## Nb<sub>3</sub>Ga<sub>2</sub> [P4/mbm, No. 127], Si at the Ga position (Si<sub>Ga</sub>), x_Si = 12.5%
DFT (PBEsol) results
lattice parameter a: 6.850 angstrom
cell parameter along the c axis: 3.481 angstrom
⟨d<sub>NN</sub>⟩ (dopant site, 9-fold coordination): 2.627 angstrom
volumetric strain based on volume per atom: -0.642 %

## InAlBi<sub>2</sub> [P-4m2, No. 115], Si at the Al position (Si<sub>Al</sub>), 1-in-8 replacement
DFT (PBEsol) results
lattice parameter a: 4.617 angstrom
cell parameter along the c axis: 6.559 angstrom
⟨d<sub>NN</sub>⟩ (dopant site, 4-fold coordination): 2.731 angstrom
volumetric strain based on volume per atom: 0.178 %

## Cd<sub>4</sub>Hg<sub>2</sub>SSe<sub>5</sub> [P3m1, No. 156]
r2SCAN meta-GGA results
lattice parameter a: 4.327 angstrom
cell parameter along the c axis: 21.17 angstrom

## Zr<sub>2</sub>PtCu [P4/mmm, No. 123]
DFT (PBEsol) results
lattice parameter a: 3.311 angstrom
cell parameter along the c axis: 6.379 angstrom
mass density: 10.48 g/cm3
mean distance to the closest neighbouring atom: 2.823 angstrom
shortest interatomic distance: 2.813 angstrom

## NaSn<sub>5</sub> [P-42<sub>1</sub>m, No. 113], W at the Na position (W<sub>Na</sub>), 1-in-4 replacement
r2SCAN meta-GGA results
remark: doubtful: the k-mesh, or the interpolation on it, may be too coarse
lattice parameter a: 6.283 angstrom
cell parameter along the c axis: 9.014 angstrom

## Ge<sub>2</sub>Sb<sub>2</sub>S<sub>5</sub> [Cm, No. 8]
r2SCAN meta-GGA results
lattice parameter a: 12.28 angstrom
unit-cell parameter b: 5.477 angstrom
cell parameter along the c axis: 8.612 angstrom
mass density: 4.223 g/cm3
mean distance to the closest neighbouring atom: 2.484 angstrom
∠(a, c) of the conventional cell: 131.8 degrees

## L12 NbZn<sub>3</sub>, Al at the Zn position (Al<sub>Zn</sub>), 1-in-24 replacement
DFT (PBEsol) results
lattice parameter a: 3.881 angstrom
⟨d<sub>NN</sub>⟩ (dopant site, 12-fold coordination): 2.754 angstrom
volumetric strain based on volume per atom: 0.192 %

## BiSbTe<sub>3</sub> [P2/m, No. 10], Pb at the Bi position (Pb<sub>Bi</sub>), x_Pb = 12.5%
PBE+D3(BJ) results
lattice parameter a: 7.525 angstrom
unit-cell parameter b: 4.297 angstrom
cell parameter along the c axis: 10.40 angstrom
⟨d<sub>NN</sub>⟩ (dopant site, 6-fold coordination): 3.186 angstrom
volumetric strain based on volume per atom: -0.004 %

## Ta<sub>6</sub>AuAg [Pm-3, No. 200], Cd at the Ag position (Cd<sub>Ag</sub>), 1-in-4 replacement
DFT (PBEsol) results
lattice parameter a: 5.186 angstrom
⟨d<sub>NN</sub>⟩ (dopant site, 12-fold coordination): 2.917 angstrom
volumetric strain based on volume per atom: 0.409 %

## ScGeSbTe4 [R3m]
rev-vdW-DF2 results
lattice parameter a: 4.200 angstrom
cell parameter along the c axis: 41.21 angstrom
mass density: 5.933 g/cm3
mean distance to the closest neighbouring atom: 2.911 angstrom
average distance from Sc to its 6 nearest neighbors: 2.943 angstrom

## ScCoTe [P-43m]
DFT (PBEsol) results
lattice parameter a: 6.122 angstrom

## beta-trisilicon tetranitride, Se at the N position (Se<sub>N</sub>) (site 1 of 2), 1-in-16 replacement
DFT (PBEsol) results
lattice parameter a: 7.780 angstrom
cell parameter along the c axis: 2.944 angstrom
⟨d<sub>NN</sub>⟩ (dopant site, 3-fold coordination): 2.289 angstrom
volumetric strain based on volume per atom: 5.226 %

## W<sub>3</sub>GeSi<sub>5</sub> [Fmm2, No. 42], Ga at the Si position (Ga<sub>Si</sub>) (next to 3 Ge, 2 Si and 5 W), 1-in-15 replacement
DFT (PBE) results
lattice parameter a: 4.603 angstrom
unit-cell parameter b: 13.81 angstrom
cell parameter along the c axis: 7.981 angstrom
⟨d<sub>NN</sub>⟩ (dopant site, 10-fold coordination): 2.683 angstrom
volumetric strain based on volume per atom: 0.721 %

## Mg<sub>3</sub>SeTe<sub>2</sub> [P6<sub>3</sub>mc, No. 186], Ga at the Mg position (Ga<sub>Mg</sub>) (next to 1 Se and 3 Te), 1-in-18 replacement
DFT (PBE) results
lattice parameter a: 4.490 angstrom
cell parameter along the c axis: 21.93 angstrom
⟨d<sub>NN</sub>⟩ (dopant site, 4-fold coordination): 2.770 angstrom
volumetric strain based on volume per atom: 0.311 %

## Fe<sub>4</sub>Ni [Fmmm, No. 69]
DFT (PBEsol) results
lattice parameter a: 2.836 angstrom
unit-cell parameter b: 3.904 angstrom
cell parameter along the c axis: 19.57 angstrom
mass density: 8.649 g/cm3
mean distance to the closest neighbouring atom: 2.409 angstrom
shortest interatomic distance: 2.407 angstrom

## W<sub>2</sub>Mo<sub>2</sub>Se<sub>3</sub>Te<sub>5</sub> [P3m1, No. 156], Sb at the Te position (Sb<sub>Te</sub>) (site 4 of 5), 1-in-15 replacement
rev-vdW-DF2 results
lattice parameter a: 3.436 angstrom
cell parameter along the c axis: 27.46 angstrom
⟨d<sub>NN</sub>⟩ (dopant site, 3-fold coordination): 2.793 angstrom
volumetric strain based on volume per atom: -0.313 %